Calculated properties

- gas-phase dissociation AcOEt⁺ → CH3CHOC(O)CH3 + H⁺, parent molecule: ethyl acetate: ωB97M-V//ωB97X-D3(BJ) (remark: not checked against measurements) ΔE_diss(0 K) 7.67 eV
- loss of O⁺ from gas-phase SeO(OH)2⁺ leaving neutral Se(OH)2: ωB97M-V//ωB97X-D3(BJ) (remark: not checked against measurements) ΔE_diss(0 K) 7.33 eV
- gas-phase dissociation AlH2Et⁺ → AlH2⁺ + C2H5: ωB97M-V//ωB97X-D3(BJ) (remark: not checked against measurements) ΔE_diss(0 K) 1.40 eV
- dissociation of gas-phase RhF2⁺ into RhF⁺ and F: ωB97M-V//ωB97X-D3(BJ) (remark: not checked against measurements) ΔE_diss(0 K) 2.70 eV
- gas-phase dissociation Zr(MeCp)⁻ → Zr + MeCp⁻: ωB97M-V//ωB97X-D3(BJ) (remark: not checked against measurements; spin-contaminated; an atom's spin-orbit lowering may be too small) ΔE_diss(0 K) 2.93 eV
- the gas-phase dissociation CoO(OH)⁻ → Co(OH)⁻ + O: ωB97M-V//ωB97X-D3(BJ) (remark: not checked against measurements; unsure, as CCSD(T) disagrees) ΔE_diss(0 K) 5.51 eV
- the gas-phase dissociation Mn(allyl)⁺ → Mn + allyl⁺: ωB97M-V//ωB97X-D3(BJ) (remark: not checked against measurements) ΔE_diss(0 K) 2.25 eV
- loss of Cl⁺ from gas-phase SeCl(SH)⁺ leaving neutral Se(SH): ωB97M-V//ωB97X-D3(BJ) (remark: not checked against measurements) ΔE_diss(0 K) 6.43 eV
- gas-phase dissociation InMe2(NH2)⁻ → InMe2 + NH2⁻: ωB97M-V//ωB97X-D3(BJ) (remark: not checked against measurements) ΔE_diss(0 K) 2.80 eV
- gas-phase dissociation MoMe3⁻ → MoMe2⁻ + CH3: ωB97M-V//ωB97X-D3(BJ) (remark: not checked against measurements; a ground state's spin is unsure) ΔE_diss(0 K) 2.34 eV
- gas-phase dissociation S(OH)(OiPr)⁺ → S(OH) + OiPr⁺ (rearranged): ωB97M-V//ωB97X-D3(BJ) (remark: not checked against measurements) ΔE_diss(0 K) 0.29 eV
- gas-phase dissociation ZnCl(NEt2)⁺ → Zn(NEt2)⁺ + Cl: ωB97M-V//ωB97X-D3(BJ) (remark: not checked against measurements) ΔE_diss(0 K) 4.11 eV
- dissociation of gas-phase GeF3Cl⁺ into GeF2Cl⁺ and F: ωB97M-V//ωB97X-D3(BJ) (remark: not checked against measurements) ΔE_diss(0 K) 1.92 eV
- loss of F⁺ from gas-phase HfF(NH2)⁺ leaving neutral Hf(NH2): ωB97M-V//ωB97X-D3(BJ) (remark: not checked against measurements) ΔE_diss(0 K) 17.27 eV
- gas-phase dissociation In(CH2tBu)Cl2⁻ → InCl2 + CH2tBu⁻: ωB97M-V//ωB97X-D3(BJ) (remark: not checked against measurements) ΔE_diss(0 K) 4.16 eV
- gas-phase dissociation MoF5(NHtBu)⁻ → MoF5⁻ + NHtBu: ωB97M-V//ωB97X-D3(BJ) (remark: not checked against measurements) ΔE_diss(0 K) 2.30 eV